Calculated properties

- interstitial H in amorphous InGaZnO4 (cooling rate of 3 × 10¹² K/s), structure 6, 168 atoms per cell: HISS + transition-state theory with r2SCAN prefactors (remark: a learned potential made the glass; the activation energy is too high, to judge by measurements) activation energy of the defect's diffusivity (charge +1, 100 to 400 °C) 1.81 eV, log10 of the diffusivity's Arrhenius prefactor in cm²/s (charge +1, 100 to 400 °C) -0.4